DFT results

Compound & Space group & Case & Method & DOS within ~0.4 eV of E_F [states/eV per atom] \\
\hline
Mg2SnPCl3 & P4/mmm & substitutional Si impurity at the P site (Si_P), 1 in 4 & LDA & 0.100 \\
Co3NiSi8 & Pm-3m & neutral Co monovacancy (V_Co), 24-atom cell & LDA & 0.272 \\
SrAlSi & P-6m2 & substitutional Sb impurity at the Si site (Sb_Si), 1 in 8 & PW91 & 0.427 \\
HfGe2 & Cmcm & Bi substituting for Ge (6-fold site), 12.5% Bi & GGA-PBEsol & 0.377 \\